C22H44N2O4 in P-1, #2; DFT-HSE06; calculated bandgap 6.84 eV
Ba5AlAt5 in C2/m, #12; r²SCAN+rVV10; ΔE_f -1.28 eV per atom
LuCrB4 in Pbam, #55; DFT-HSE06; calculated bandgap 0.00 eV
Na4NpSe5 in I4/m, #87; r²SCAN+rVV10; size of the spin moment per neptunium atom with spin-orbit interaction included 1.84 Bohr magnetons
Ca2Ru2Si2C in C2/m; DFT-r2SCAN; λ at the reflectance dip 540 nm; dip reflectivity R_dip 42 %
CuP2TeO8 in P21/m, #11; r²SCAN+U; mean Bader basin volume V_Bader of Cu 11.2 Å3; mean Bader basin volume V_Bader of P 2.8 Å3; mean Bader basin volume V_Bader of Te 15.2 Å3; mean Bader basin volume V_Bader of O 14.7 Å3
Zr2FeCo3 in P63/mmc, #194; DFT-r2SCAN (remark: metallic, and in good metals electrons carry most of the heat); ratio of bulk modulus to shear modulus 2.68; P-wave velocity V_P 5.30 km s⁻¹; transverse elastic wave velocity v_t 2.65 km s⁻¹; Debye-averaged speed of sound 2.97 km s⁻¹; Debye temperature T_D 365 K; theoretical minimum κ_L 1.0 W/mK
SrRuZnGa2 in P4/mmm, #123; DFT-r2SCAN; Sr 4d PDOS at E_F (states/eV/Sr atom) 0.60; Ru 4d PDOS at E_F (states/eV/Ru atom) 0.32; Zn 3d PDOS at E_F (states/eV/Zn atom) 0.007; Ga 4s PDOS at E_F (states/eV/Ga atom) 0.010; Ga 4p PDOS at E_F (states/eV/Ga atom) 0.21
C12H10Cl2N2Zn in P-1; DFT-HSE06; calculated bandgap 3.15 eV
Bi25VO40 in C2, #5; DFT-r2SCAN; energy offset between the first and second valence bands 0.26 eV
Ac in Fm-3m; DFT-r2SCAN; plasma energy 4.63 eV; root-mean-square Fermi velocity 4.43 ×10⁵ m/s; interconnect figure of merit ρλ 10.9 ×10⁻¹⁶ Ω m²
AgCrF6 in P-1, #2; r²SCAN+U; ratio of bulk modulus to shear modulus 1.83; P-wave velocity V_P 3.47 km s⁻¹; transverse elastic wave velocity v_t 1.95 km s⁻¹; Debye-averaged speed of sound 2.17 km s⁻¹; Debye temperature T_D 276 K; theoretical minimum κ_L 0.75 W/mK
SrPaS3 in Pnma; DFT-r2SCAN; d_NN(Pa–S) 2.72 angstrom; d_NN(Sr–S) 2.93 angstrom
YbNi4P2 in P42/mnm, #136; DFT-r2SCAN; elastic stiffness constant C11 248 GPa; elastic stiffness constant C12 122 GPa; elastic stiffness constant C13 141 GPa; elastic stiffness constant C33 280 GPa; elastic stiffness constant C44 103 GPa; elastic stiffness constant C66 98.7 GPa
TiMnCo2Ir2Ga2 in P-4m2, #115; DFT-r2SCAN; 5d orbital population per Ir atom (occupied states) 8.1; mean energy of the filled iridium 5d states measured from the Fermi level -3.33 eV; 4s orbital population per Ga atom (occupied states) 1.2; mean energy of the filled gallium 4s states measured from the Fermi level -7.78 eV; 4p orbital population per Ga atom (occupied states) 2.6; mean energy of the filled gallium 4p states measured from the Fermi level -4.08 eV
Ti4VAl3 in Pmma, #51; DFT-r2SCAN; 3d orbital population per Ti atom (occupied states) 3.0; mean energy of the filled titanium 3d states measured from the Fermi level -1.58 eV; 3d orbital population per V atom (occupied states) 3.8; mean energy of the filled vanadium 3d states measured from the Fermi level -1.64 eV; 3p orbital population per Al atom (occupied states) 2.5; mean energy of the filled aluminum 3p states measured from the Fermi level -2.93 eV